Relaxed structures from a DFT study of NH2NH adsorbed on Ir(111) precovered with 2.5 Me-amd per nm²

They can include metastable forms and reference structures, such as a clean host or a free molecule. Learned potentials proposed many of the starting structures, and made any amorphous part.

A slab (C16H39Ir150N10), relaxed in rev-vdW-DF2 with the first 100 atoms held:
215
Lattice="13.643 0 0 -6.8215 11.8152 0 0 0 30" pbc="T T F"
Ir 1.364 0.788 6
Ir 4.093 0.788 6
Ir 6.821 0.788 6
Ir 9.55 0.788 6
Ir 12.279 0.788 6
Ir 0 3.151 6
Ir 2.729 3.151 6
Ir 5.457 3.151 6
Ir 8.186 3.151 6
Ir 10.914 3.151 6
Ir -1.364 5.514 6
Ir 1.364 5.514 6
Ir 4.093 5.514 6
Ir 6.822 5.514 6
Ir 9.55 5.514 6
Ir -2.729 7.877 6
Ir 0 7.877 6
Ir 2.729 7.877 6
Ir 5.457 7.877 6
Ir 8.186 7.877 6
Ir -4.093 10.24 6
Ir -1.364 10.24 6
Ir 1.364 10.24 6
Ir 4.093 10.24 6
Ir 6.822 10.24 6
Ir 0 0 8.228
Ir 2.729 0 8.228
Ir 5.457 0 8.228
Ir 8.186 0 8.228
Ir 10.914 0 8.228
Ir -1.364 2.363 8.228
Ir 1.364 2.363 8.228
Ir 4.093 2.363 8.228
Ir 6.822 2.363 8.228
Ir 9.55 2.363 8.228
Ir -2.729 4.726 8.228
Ir 0 4.726 8.228
Ir 2.729 4.726 8.228
Ir 5.457 4.726 8.228
Ir 8.186 4.726 8.228
Ir -4.093 7.089 8.228
Ir -1.364 7.089 8.228
Ir 1.364 7.089 8.228
Ir 4.093 7.089 8.228
Ir 6.821 7.089 8.228
Ir -5.457 9.452 8.228
Ir -2.729 9.452 8.228
Ir 0 9.452 8.228
Ir 2.729 9.452 8.228
Ir 5.457 9.452 8.228
Ir 0 1.575 10.456
Ir 2.729 1.575 10.456
Ir 5.457 1.575 10.456
Ir 8.186 1.575 10.456
Ir 10.914 1.575 10.456
Ir -1.364 3.938 10.456
Ir 1.364 3.938 10.456
Ir 4.093 3.938 10.456
Ir 6.822 3.938 10.456
Ir 9.55 3.938 10.456
Ir -2.729 6.301 10.456
Ir 0 6.301 10.456
Ir 2.729 6.301 10.456
Ir 5.457 6.301 10.456
Ir 8.186 6.301 10.456
Ir -4.093 8.665 10.456
Ir -1.364 8.665 10.456
Ir 1.364 8.665 10.456
Ir 4.093 8.665 10.456
Ir 6.821 8.665 10.456
Ir -5.457 11.027 10.456
Ir -2.729 11.027 10.456
Ir 0 11.027 10.456
Ir 2.729 11.027 10.456
Ir 5.457 11.027 10.456
Ir 1.364 0.788 12.684
Ir 4.093 0.788 12.684
Ir 6.821 0.788 12.684
Ir 9.55 0.788 12.684
Ir 12.279 0.788 12.684
Ir 0 3.151 12.684
Ir 2.729 3.151 12.684
Ir 5.457 3.151 12.684
Ir 8.186 3.151 12.684
Ir 10.914 3.151 12.684
Ir -1.364 5.514 12.684
Ir 1.364 5.514 12.684
Ir 4.093 5.514 12.684
Ir 6.822 5.514 12.684
Ir 9.55 5.514 12.684
Ir -2.729 7.877 12.684
Ir 0 7.877 12.684
Ir 2.729 7.877 12.684
Ir 5.457 7.877 12.684
Ir 8.186 7.877 12.684
Ir -4.093 10.24 12.684
Ir -1.364 10.24 12.684
Ir 1.364 10.24 12.684
Ir 4.093 10.24 12.684
Ir 6.822 10.24 12.684
Ir 0.001 0 14.88
Ir 2.738 0.017 14.912
Ir 10.916 0.014 14.913
Ir -1.366 2.364 14.907
Ir 1.383 2.357 14.913
Ir 4.095 2.36 14.909
Ir 6.825 2.367 14.889
Ir 9.57 2.355 14.92
Ir -0.015 4.712 14.914
Ir 2.747 4.715 14.915
Ir 8.184 4.726 14.857
Ir -4.1 7.1 14.929
Ir -1.369 7.081 14.874
Ir 1.362 7.102 14.909
Ir 4.1 7.085 14.877
Ir 6.831 7.1 14.929
Ir -5.455 9.45 14.906
Ir -2.747 9.443 14.915
Ir -0.002 9.45 14.906
Ir 2.716 9.441 14.907
Ir 5.474 9.445 14.916
Ir -1.35 11.801 14.916
Ir 1.353 11.799 14.901
Ir 5.465 4.697 14.956
Ir 10.912 4.698 14.952
Ir 8.176 1.536 17.041
Ir -1.384 8.64 17.05
Ir 2.756 11.024 17.047
Ir -5.463 11.054 17.049
Ir 0.017 1.554 17.052
Ir 5.479 1.555 17.053
Ir 6.832 3.927 17.143
Ir 1.348 3.958 17.055
Ir 9.514 3.958 17.112
Ir -2.701 6.314 17.064
Ir -0.007 6.312 17.059
Ir 2.728 6.306 17.054
Ir 5.426 6.322 17.06
Ir 8.179 6.325 17.078
Ir 4.088 8.658 17.057
Ir -2.724 11.033 17.065
Ir 5.467 11.04 17.065
Ir 2.722 1.587 17.195
Ir 10.917 1.565 17.195
Ir -1.371 3.937 17.194
Ir 4.078 3.942 17.201
Ir -4.087 8.681 17.202
Ir 1.366 8.667 17.205
Ir 6.809 8.683 17.203
Ir 0.004 11.017 17.191
N 8.194 4.184 18.755
N 8.204 5.597 19.097
N 11.005 1.733 19.249
N 2.807 1.736 19.255
N -1.384 3.711 19.25
N 3.993 3.756 19.263
N -4.277 8.677 19.268
N 7.021 8.687 19.269
N 1.25 8.828 19.264
N 0.109 10.875 19.254
H 1.432 0.169 19.409
H 6.256 1.032 19.403
H 4.746 5.692 19.433
H 2.509 7.17 19.421
H 9.519 0.282 19.458
H -0.653 5.649 19.48
H -2.241 8.25 19.456
H 4.968 8.365 19.466
H 8.237 3.575 19.584
H 7.363 5.869 19.627
H 9.075 5.861 19.581
C 11.757 2.643 19.88
C 3.467 2.702 19.901
C 8.195 8.808 19.905
C 0.614 9.817 19.902
C 6.356 0.143 20.047
C 2.155 0.698 20.049
C 10.35 0.7 20.046
C -0.649 4.698 20.034
C 4.59 4.81 20.074
C 1.862 7.776 20.072
C -3.048 8.695 20.059
C 5.799 8.767 20.065
H 0.413 4.406 20.166
H -2.735 9.727 20.307
H 5.538 9.814 20.312
H 4.214 11.677 20.278
H -1.481 11.71 20.413
H -3.941 11.762 20.417
H 5.579 4.507 20.479
H 1.107 7.093 20.507
H 6.995 0.413 20.906
H 1.6 1.118 20.907
H 3.941 5.107 20.917
H 2.483 8.191 20.886
H 9.938 1.104 20.988
H -1.11 4.874 21.022
H -3.141 8.109 20.991
H 5.869 8.182 21
C 12.088 2.431 21.345
C 3.634 2.601 21.404
C 8.186 9.132 21.387
C 0.457 9.732 21.406
H 12.073 1.364 21.593
H -0.551 2.812 21.568
H 7.356 9.81 21.621
H 3.618 1.558 21.735
H 4.588 3.038 21.721
H 0.372 8.689 21.731
H -4.528 9.624 21.689
H -0.44 10.262 21.742
H 2.83 3.137 21.938
H 1.324 10.173 21.928
H 11.379 2.944 22.016
H 8.063 8.232 22.013

A slab (C16H39Ir150N10), relaxed in rev-vdW-DF2 with the first 100 atoms held:
215
Lattice="13.643 0 0 -6.8215 11.8152 0 0 0 30" pbc="T T F"
Ir 1.364 0.788 6
Ir 4.093 0.788 6
Ir 6.821 0.788 6
Ir 9.55 0.788 6
Ir 12.279 0.788 6
Ir 0 3.151 6
Ir 2.729 3.151 6
Ir 5.457 3.151 6
Ir 8.186 3.151 6
Ir 10.914 3.151 6
Ir -1.364 5.514 6
Ir 1.364 5.514 6
Ir 4.093 5.514 6
Ir 6.822 5.514 6
Ir 9.55 5.514 6
Ir -2.729 7.877 6
Ir 0 7.877 6
Ir 2.729 7.877 6
Ir 5.457 7.877 6
Ir 8.186 7.877 6
Ir -4.093 10.24 6
Ir -1.364 10.24 6
Ir 1.364 10.24 6
Ir 4.093 10.24 6
Ir 6.822 10.24 6
Ir 0 0 8.228
Ir 2.729 0 8.228
Ir 5.457 0 8.228
Ir 8.186 0 8.228
Ir 10.914 0 8.228
Ir -1.364 2.363 8.228
Ir 1.364 2.363 8.228
Ir 4.093 2.363 8.228
Ir 6.822 2.363 8.228
Ir 9.55 2.363 8.228
Ir -2.729 4.726 8.228
Ir 0 4.726 8.228
Ir 2.729 4.726 8.228
Ir 5.457 4.726 8.228
Ir 8.186 4.726 8.228
Ir -4.093 7.089 8.228
Ir -1.364 7.089 8.228
Ir 1.364 7.089 8.228
Ir 4.093 7.089 8.228
Ir 6.821 7.089 8.228
Ir -5.457 9.452 8.228
Ir -2.729 9.452 8.228
Ir 0 9.452 8.228
Ir 2.729 9.452 8.228
Ir 5.457 9.452 8.228
Ir 0 1.575 10.456
Ir 2.729 1.575 10.456
Ir 5.457 1.575 10.456
Ir 8.186 1.575 10.456
Ir 10.914 1.575 10.456
Ir -1.364 3.938 10.456
Ir 1.364 3.938 10.456
Ir 4.093 3.938 10.456
Ir 6.822 3.938 10.456
Ir 9.55 3.938 10.456
Ir -2.729 6.301 10.456
Ir 0 6.301 10.456
Ir 2.729 6.301 10.456
Ir 5.457 6.301 10.456
Ir 8.186 6.301 10.456
Ir -4.093 8.665 10.456
Ir -1.364 8.665 10.456
Ir 1.364 8.665 10.456
Ir 4.093 8.665 10.456
Ir 6.821 8.665 10.456
Ir -5.457 11.027 10.456
Ir -2.729 11.027 10.456
Ir 0 11.027 10.456
Ir 2.729 11.027 10.456
Ir 5.457 11.027 10.456
Ir 1.364 0.788 12.684
Ir 4.093 0.788 12.684
Ir 6.821 0.788 12.684
Ir 9.55 0.788 12.684
Ir 12.279 0.788 12.684
Ir 0 3.151 12.684
Ir 2.729 3.151 12.684
Ir 5.457 3.151 12.684
Ir 8.186 3.151 12.684
Ir 10.914 3.151 12.684
Ir -1.364 5.514 12.684
Ir 1.364 5.514 12.684
Ir 4.093 5.514 12.684
Ir 6.822 5.514 12.684
Ir 9.55 5.514 12.684
Ir -2.729 7.877 12.684
Ir 0 7.877 12.684
Ir 2.729 7.877 12.684
Ir 5.457 7.877 12.684
Ir 8.186 7.877 12.684
Ir -4.093 10.24 12.684
Ir -1.364 10.24 12.684
Ir 1.364 10.24 12.684
Ir 4.093 10.24 12.684
Ir 6.822 10.24 12.684
Ir 2.73 0.004 14.907
Ir 8.183 0.002 14.876
Ir 1.377 2.349 14.908
Ir 6.822 2.386 14.918
Ir 9.566 2.352 14.916
Ir 12.269 2.35 14.905
Ir -2.726 4.727 14.878
Ir 0.002 4.745 14.906
Ir 2.732 4.725 14.877
Ir 5.474 4.719 14.926
Ir 8.185 4.723 14.91
Ir -1.346 7.083 14.909
Ir 1.382 7.084 14.95
Ir 4.094 7.094 14.887
Ir 6.829 7.072 14.933
Ir 9.534 7.079 14.913
Ir 0.017 9.441 14.915
Ir 2.716 9.44 14.913
Ir -5.455 9.451 14.877
Ir -2.726 9.472 14.909
Ir 5.455 9.471 14.913
Ir -1.383 11.813 14.911
Ir 4.095 11.812 14.906
Ir 6.805 11.807 14.911
Ir 4.082 2.377 14.957
Ir 1.324 3.914 17.046
Ir 9.587 3.939 17.046
Ir -1.398 8.664 17.045
Ir 2.695 11.025 17.05
Ir 0.014 1.584 17.051
Ir 5.49 1.576 17.057
Ir 8.185 1.55 17.065
Ir -1.372 3.936 17.056
Ir 4.05 3.93 17.14
Ir -2.727 6.292 17.06
Ir 2.731 6.258 17.107
Ir 5.479 6.369 17.089
Ir -4.094 8.678 17.062
Ir 4.091 8.688 17.062
Ir 6.835 8.675 17.058
Ir -5.475 11 17.052
Ir 0.012 11.048 17.062
Ir 2.726 1.558 17.192
Ir 10.923 1.567 17.194
Ir 6.854 3.919 17.192
Ir -0.022 6.313 17.197
Ir 8.205 6.298 17.202
Ir 1.352 8.664 17.19
Ir -2.725 11.027 17.196
Ir 5.465 11.03 17.198
N 3.627 5.278 18.744
N 4.83 6.009 19.089
N 2.743 1.342 19.251
N 11.02 1.395 19.252
N 6.985 4.053 19.272
N 8.18 6.069 19.27
N 0.083 6.477 19.261
N 1.269 8.502 19.254
N -2.792 11.201 19.253
N 5.389 11.194 19.257
H 1.778 3.184 19.398
H 10.238 3.324 19.418
H -1.259 4.883 19.412
H -1.309 9.739 19.417
H 6.787 9.653 19.42
H 2.025 10.444 19.417
H 5.564 2.541 19.5
H 8.856 8.029 19.497
H 3.086 5.003 19.575
H 5.514 5.403 19.572
H 4.611 6.879 19.595
C 3.305 0.309 19.893
C 11.543 0.347 19.896
C 7.745 4.974 19.9
C 0.733 7.458 19.899
C 1.995 2.314 20.039
C 10.385 2.437 20.052
C 6.428 2.945 20.051
C -0.596 5.464 20.069
C 8.885 7.081 20.054
C 1.896 9.554 20.051
C -2.075 10.208 20.052
C 6.057 10.173 20.057
H 7.15 2.114 20.165
H -3.691 6.818 20.188
H 1.011 1.919 20.361
H 9.389 2.118 20.412
H 2.904 9.257 20.404
H -2.745 9.403 20.409
H 5.344 9.41 20.431
H 0.112 4.75 20.532
H 2.559 2.653 20.928
H 11.005 2.733 20.918
H -1.216 5.919 20.863
H 1.279 9.843 20.919
H 6.603 10.608 20.913
H -1.564 10.668 20.916
H 6.08 3.27 21.049
H 8.418 7.242 21.041
C 3.095 0.179 21.387
C 11.358 0.249 21.397
C 8.115 4.773 21.357
C 0.875 7.385 21.407
H 9.136 5.133 21.539
H 8.078 3.715 21.633
H 2.097 0.533 21.67
H 10.383 0.652 21.694
H 1.829 7.815 21.733
H -3.637 10.951 21.709
H 4.587 11.025 21.737
H 0.83 6.351 21.762
H 12.131 0.82 21.941
H 0.071 7.946 21.914
H 3.833 0.771 21.956
H 7.445 5.325 22.039

A slab (C16H39Ir150N10), relaxed in rev-vdW-DF2 with the first 100 atoms held:
215
Lattice="13.643 0 0 -6.8215 11.8152 0 0 0 30" pbc="T T F"
Ir 1.364 0.788 6
Ir 4.093 0.788 6
Ir 6.821 0.788 6
Ir 9.55 0.788 6
Ir 12.279 0.788 6
Ir 0 3.151 6
Ir 2.729 3.151 6
Ir 5.457 3.151 6
Ir 8.186 3.151 6
Ir 10.914 3.151 6
Ir -1.364 5.514 6
Ir 1.364 5.514 6
Ir 4.093 5.514 6
Ir 6.822 5.514 6
Ir 9.55 5.514 6
Ir -2.729 7.877 6
Ir 0 7.877 6
Ir 2.729 7.877 6
Ir 5.457 7.877 6
Ir 8.186 7.877 6
Ir -4.093 10.24 6
Ir -1.364 10.24 6
Ir 1.364 10.24 6
Ir 4.093 10.24 6
Ir 6.822 10.24 6
Ir 0 0 8.228
Ir 2.729 0 8.228
Ir 5.457 0 8.228
Ir 8.186 0 8.228
Ir 10.914 0 8.228
Ir -1.364 2.363 8.228
Ir 1.364 2.363 8.228
Ir 4.093 2.363 8.228
Ir 6.822 2.363 8.228
Ir 9.55 2.363 8.228
Ir -2.729 4.726 8.228
Ir 0 4.726 8.228
Ir 2.729 4.726 8.228
Ir 5.457 4.726 8.228
Ir 8.186 4.726 8.228
Ir -4.093 7.089 8.228
Ir -1.364 7.089 8.228
Ir 1.364 7.089 8.228
Ir 4.093 7.089 8.228
Ir 6.821 7.089 8.228
Ir -5.457 9.452 8.228
Ir -2.729 9.452 8.228
Ir 0 9.452 8.228
Ir 2.729 9.452 8.228
Ir 5.457 9.452 8.228
Ir 0 1.575 10.456
Ir 2.729 1.575 10.456
Ir 5.457 1.575 10.456
Ir 8.186 1.575 10.456
Ir 10.914 1.575 10.456
Ir -1.364 3.938 10.456
Ir 1.364 3.938 10.456
Ir 4.093 3.938 10.456
Ir 6.822 3.938 10.456
Ir 9.55 3.938 10.456
Ir -2.729 6.301 10.456
Ir 0 6.301 10.456
Ir 2.729 6.301 10.456
Ir 5.457 6.301 10.456
Ir 8.186 6.301 10.456
Ir -4.093 8.665 10.456
Ir -1.364 8.665 10.456
Ir 1.364 8.665 10.456
Ir 4.093 8.665 10.456
Ir 6.821 8.665 10.456
Ir -5.457 11.027 10.456
Ir -2.729 11.027 10.456
Ir 0 11.027 10.456
Ir 2.729 11.027 10.456
Ir 5.457 11.027 10.456
Ir 1.364 0.788 12.684
Ir 4.093 0.788 12.684
Ir 6.821 0.788 12.684
Ir 9.55 0.788 12.684
Ir 12.279 0.788 12.684
Ir 0 3.151 12.684
Ir 2.729 3.151 12.684
Ir 5.457 3.151 12.684
Ir 8.186 3.151 12.684
Ir 10.914 3.151 12.684
Ir -1.364 5.514 12.684
Ir 1.364 5.514 12.684
Ir 4.093 5.514 12.684
Ir 6.822 5.514 12.684
Ir 9.55 5.514 12.684
Ir -2.729 7.877 12.684
Ir 0 7.877 12.684
Ir 2.729 7.877 12.684
Ir 5.457 7.877 12.684
Ir 8.186 7.877 12.684
Ir -4.093 10.24 12.684
Ir -1.364 10.24 12.684
Ir 1.364 10.24 12.684
Ir 4.093 10.24 12.684
Ir 6.822 10.24 12.684
Ir 2.732 0.018 14.912
Ir 1.384 2.357 14.903
Ir 4.094 2.361 14.907
Ir 6.832 2.361 14.88
Ir 9.57 2.369 14.939
Ir 12.261 2.371 14.944
Ir -2.727 4.721 14.911
Ir -0.013 4.715 14.914
Ir 2.747 4.719 14.909
Ir 5.449 4.715 14.912
Ir 8.206 4.718 14.915
Ir -4.094 7.107 14.913
Ir -1.362 7.085 14.877
Ir 1.364 7.104 14.912
Ir 4.099 7.09 14.881
Ir 6.826 7.104 14.913
Ir -2.743 9.448 14.908
Ir 2.715 9.438 14.911
Ir -5.458 9.453 14.915
Ir 0 9.454 14.904
Ir 5.472 9.458 14.94
Ir -1.348 11.805 14.91
Ir 1.353 11.805 14.904
Ir 4.085 11.811 14.881
Ir 6.809 11.811 14.898
Ir 0.041 1.589 17.043
Ir 5.494 1.572 17.049
Ir 1.357 3.965 17.046
Ir -1.381 8.646 17.046
Ir 2.727 11.02 17.038
Ir 8.18 1.571 17.061
Ir 6.82 3.926 17.058
Ir -2.717 6.336 17.055
Ir -0.009 6.313 17.065
Ir 2.734 6.304 17.056
Ir 5.456 6.303 17.061
Ir 8.176 6.271 17.055
Ir 4.084 8.649 17.06
Ir -2.725 11.031 17.055
Ir 5.461 11.039 17.131
Ir -5.446 11.057 17.056
Ir 10.928 1.535 17.172
Ir 2.736 1.586 17.197
Ir 4.088 3.941 17.205
Ir 9.548 3.944 17.188
Ir -1.363 3.957 17.195
Ir 6.834 8.645 17.202
Ir -4.102 8.662 17.193
Ir 1.366 8.667 17.203
Ir 0.003 11.029 17.192
N 11.324 1.095 19.162
N 9.751 3.979 19.243
N 5.105 11.579 19.163
N 2.844 1.713 19.259
N 3.992 3.754 19.263
N -1.55 4.03 19.25
N 7.039 8.594 19.27
N -4.264 8.666 19.253
N 1.254 8.838 19.259
N 0.091 10.872 19.25
H 1.592 0.049 19.392
H 6.212 1.02 19.407
H 12.096 1.731 19.417
H 7.74 3.455 19.436
H 4.715 5.701 19.417
H 2.554 7.212 19.429
H 4.96 8.698 19.437
H -2.243 9.16 19.423
H 0.509 3.735 19.458
H 4.408 10.926 19.54
H 5.96 11.549 19.735
C 3.482 2.697 19.904
C 10.913 4.131 19.882
C 8.219 8.524 19.901
C 0.599 9.816 19.896
C 6.331 0.135 20.049
C 8.53 3.922 20.043
C -0.329 4.145 20.044
C -3.028 8.685 20.032
C 2.237 0.649 20.054
C 4.569 4.828 20.068
C 1.863 7.784 20.066
C 5.829 8.474 20.078
H 8.174 4.935 20.318
H -0.081 5.201 20.265
H -2.678 7.663 20.275
H 1.109 7.071 20.45
H -1.495 11.682 20.428
H 5.561 4.554 20.476
H 5.68 7.45 20.466
H -3.828 11.772 20.472
H 6.98 0.415 20.897
H 1.618 1.05 20.878
H 3.905 5.124 20.9
H 2.438 8.194 20.916
H 5.832 9.172 20.937
H 8.664 3.313 20.953
H -0.396 3.582 20.992
H -3.136 9.268 20.964
C 3.636 2.615 21.409
C 10.905 4.452 21.362
C 8.24 8.247 21.391
C 0.419 9.716 21.396
H 9.977 4.96 21.647
H -1.902 5.114 21.617
H 4.576 3.075 21.732
H 7.386 7.627 21.687
H 9.154 7.715 21.678
H 0.338 8.669 21.71
H -0.489 10.235 21.72
H 3.637 1.575 21.752
H 2.814 3.139 21.926
H 1.271 10.163 21.938
H 10.994 3.542 21.978
H 8.195 9.178 21.983

A slab (C16H39Ir150N10), relaxed in rev-vdW-DF2 with the first 100 atoms held:
215
Lattice="13.643 0 0 -6.8215 11.8152 0 0 0 30" pbc="T T F"
Ir 1.364 0.788 6
Ir 4.093 0.788 6
Ir 6.821 0.788 6
Ir 9.55 0.788 6
Ir 12.279 0.788 6
Ir 0 3.151 6
Ir 2.729 3.151 6
Ir 5.457 3.151 6
Ir 8.186 3.151 6
Ir 10.914 3.151 6
Ir -1.364 5.514 6
Ir 1.364 5.514 6
Ir 4.093 5.514 6
Ir 6.822 5.514 6
Ir 9.55 5.514 6
Ir -2.729 7.877 6
Ir 0 7.877 6
Ir 2.729 7.877 6
Ir 5.457 7.877 6
Ir 8.186 7.877 6
Ir -4.093 10.24 6
Ir -1.364 10.24 6
Ir 1.364 10.24 6
Ir 4.093 10.24 6
Ir 6.822 10.24 6
Ir 0 0 8.228
Ir 2.729 0 8.228
Ir 5.457 0 8.228
Ir 8.186 0 8.228
Ir 10.914 0 8.228
Ir -1.364 2.363 8.228
Ir 1.364 2.363 8.228
Ir 4.093 2.363 8.228
Ir 6.822 2.363 8.228
Ir 9.55 2.363 8.228
Ir -2.729 4.726 8.228
Ir 0 4.726 8.228
Ir 2.729 4.726 8.228
Ir 5.457 4.726 8.228
Ir 8.186 4.726 8.228
Ir -4.093 7.089 8.228
Ir -1.364 7.089 8.228
Ir 1.364 7.089 8.228
Ir 4.093 7.089 8.228
Ir 6.821 7.089 8.228
Ir -5.457 9.452 8.228
Ir -2.729 9.452 8.228
Ir 0 9.452 8.228
Ir 2.729 9.452 8.228
Ir 5.457 9.452 8.228
Ir 0 1.575 10.456
Ir 2.729 1.575 10.456
Ir 5.457 1.575 10.456
Ir 8.186 1.575 10.456
Ir 10.914 1.575 10.456
Ir -1.364 3.938 10.456
Ir 1.364 3.938 10.456
Ir 4.093 3.938 10.456
Ir 6.822 3.938 10.456
Ir 9.55 3.938 10.456
Ir -2.729 6.301 10.456
Ir 0 6.301 10.456
Ir 2.729 6.301 10.456
Ir 5.457 6.301 10.456
Ir 8.186 6.301 10.456
Ir -4.093 8.665 10.456
Ir -1.364 8.665 10.456
Ir 1.364 8.665 10.456
Ir 4.093 8.665 10.456
Ir 6.821 8.665 10.456
Ir -5.457 11.027 10.456
Ir -2.729 11.027 10.456
Ir 0 11.027 10.456
Ir 2.729 11.027 10.456
Ir 5.457 11.027 10.456
Ir 1.364 0.788 12.684
Ir 4.093 0.788 12.684
Ir 6.821 0.788 12.684
Ir 9.55 0.788 12.684
Ir 12.279 0.788 12.684
Ir 0 3.151 12.684
Ir 2.729 3.151 12.684
Ir 5.457 3.151 12.684
Ir 8.186 3.151 12.684
Ir 10.914 3.151 12.684
Ir -1.364 5.514 12.684
Ir 1.364 5.514 12.684
Ir 4.093 5.514 12.684
Ir 6.822 5.514 12.684
Ir 9.55 5.514 12.684
Ir -2.729 7.877 12.684
Ir 0 7.877 12.684
Ir 2.729 7.877 12.684
Ir 5.457 7.877 12.684
Ir 8.186 7.877 12.684
Ir -4.093 10.24 12.684
Ir -1.364 10.24 12.684
Ir 1.364 10.24 12.684
Ir 4.093 10.24 12.684
Ir 6.822 10.24 12.684
Ir 2.732 0 14.909
Ir 8.187 0.019 14.908
Ir 10.912 0.016 14.908
Ir 1.376 2.352 14.91
Ir 6.837 2.356 14.912
Ir 9.548 2.365 14.909
Ir 12.263 2.356 14.913
Ir -2.725 4.729 14.879
Ir 0 4.744 14.914
Ir 2.73 4.723 14.883
Ir 5.462 4.721 14.887
Ir 8.188 4.744 14.915
Ir -1.344 7.082 14.909
Ir 4.095 7.09 14.89
Ir 6.821 7.088 14.934
Ir 9.538 7.085 14.907
Ir 0.022 9.441 14.911
Ir 2.717 9.442 14.91
Ir 5.47 9.442 14.909
Ir 8.175 9.443 14.907
Ir -2.726 9.474 14.904
Ir -6.822 11.814 14.88
Ir -1.382 11.813 14.915
Ir 4.079 2.38 14.952
Ir 1.384 7.081 14.953
Ir 9.562 3.97 17.05
Ir -1.391 8.671 17.044
Ir 2.733 11.003 17.048
Ir -0.005 1.559 17.055
Ir 5.479 1.602 17.054
Ir -1.382 3.938 17.063
Ir 1.317 3.909 17.052
Ir 6.836 3.925 17.06
Ir -2.729 6.299 17.063
Ir 2.736 6.256 17.12
Ir 5.479 6.315 17.072
Ir -4.063 8.682 17.055
Ir 4.091 8.685 17.059
Ir -5.491 11.023 17.055
Ir 0.003 11.032 17.053
Ir 5.456 11.029 17.055
Ir 2.722 1.557 17.197
Ir 8.187 1.567 17.196
Ir 10.908 1.569 17.202
Ir 4.062 3.925 17.157
Ir -0.019 6.31 17.2
Ir 8.203 6.318 17.193
Ir 1.361 8.662 17.193
Ir 6.832 8.675 17.193
Ir -2.722 11.03 17.192
N 3.654 5.264 18.757
N 4.878 5.968 19.093
N 2.78 1.35 19.261
N 8.367 1.558 19.254
N 10.709 1.572 19.26
N 0.091 6.486 19.263
N 8.116 6.49 19.259
N 1.268 8.514 19.254
N 6.982 8.54 19.26
N -2.795 11.182 19.252
H 6.33 1.117 19.422
H 12.757 1.21 19.43
H 1.803 3.186 19.391
H -1.265 4.907 19.43
H -1.382 9.648 19.399
H 1.966 10.479 19.415
H 8.72 4.505 19.481
H 5.662 10.14 19.491
H 3.125 4.982 19.593
H 5.543 5.361 19.594
H 4.691 6.849 19.593
C 3.349 0.32 19.9
C 9.536 1.651 19.899
C 0.746 7.465 19.899
C 7.691 7.593 19.889
C 7.141 1.521 20.048
C 8.769 5.447 20.049
C 1.878 9.581 20.046
C 6.501 9.681 20.036
C -2.127 10.146 20.038
C 11.928 1.557 20.065
C 2.134 2.38 20.066
C -0.573 5.468 20.075
H 7.281 10.46 20.146
H 9.841 5.668 20.219
H 6.827 2.535 20.369
H -1.449 2.568 20.429
H 2.902 9.317 20.378
H -2.837 9.367 20.378
H 0.142 4.738 20.501
H 1.226 2.008 20.576
H 2.819 2.803 20.826
H 7.241 0.872 20.935
H 11.845 0.871 20.926
H -1.161 5.916 20.898
H 1.265 9.844 20.927
H -1.595 10.566 20.911
H 8.27 5.292 21.022
H 6.138 9.38 21.035
C 8.072 7.804 21.343
C 3.217 0.232 21.407
C 9.534 1.872 21.398
C 0.913 7.38 21.403
H 8.209 8.871 21.549
H 9.015 7.294 21.571
H 2.275 0.673 21.749
H 8.634 2.41 21.714
H 10.405 2.463 21.705
H 0.904 6.339 21.745
H 1.861 7.832 21.718
H -3.578 11.007 21.748
H 4.038 0.771 21.912
H 0.102 7.909 21.933
H 9.568 0.917 21.952
H 7.308 7.425 22.042
